Calculated properties

Q: What does HSE06 give for K₆MnTe₄ (P6₃mc, #186)?
A: The theoretical band gap is 2.5 eV.

Task: estimate the HSE06 result for yttrium(III) telluride (Fddd, #70).
Answer: theoretical band gap 1.3 eV

Q: What does r2SCAN give for CaMgGeO₄ olivine?
A: The theoretical band gap is 4.5 eV.

In experiments on MnO (Fm-3m), the band gap is 3.6 eV (298 K).
Task: estimate the HSE06 result for manganese(II) oxide (I-4m2, #119).
Answer: theoretical band gap 1.8 eV

Task: estimate the r2SCAN result for Sc5Co2 (C2/c).
Answer: theoretical band gap 0.0 eV

Q: What does HSE06 give for LiCaAsO4 (Cmcm)?
A: The theoretical band gap is 5.6 eV.

Q: What does HSE06 give for NaSrAs (P-62m)?
A: The theoretical band gap is 1.5 eV.

Q: What does r2SCAN+rVV10 give for K₂NaInAs₂ (Ibam, #72)?
A: The theoretical band gap is 1.2 eV.

Experimentally, Pd (Fm-3m) has a band gap of 0 eV (a metal, no gap).
Task: estimate the r2SCAN result for Pd (Fm-3m).
Answer: theoretical band gap 0.0 eV

Task: estimate the HSEsol result for Cs₃NaPb₄ (Cmcm, #63).
Answer: theoretical band gap 0.8 eV

Q: What does HSE06 give for MgSc₆Si₂Se₁₄ (P3, #143)?
A: The theoretical band gap is 2.1 eV.

Task: estimate the r2SCAN+rVV10 result for CdBe2Se3 (Cmc21).
Answer: theoretical band gap 3.0 eV